We ran HSE06 on La2Ag2O5 [C2/m] and found that its heat of formation is -1.88 eV per atom. When Ti4C5 [#87] is calculated with SCAN (remark: doubtful: it includes the strain energy of another functional's geometry), the heat of formation is -0.16 eV per atom.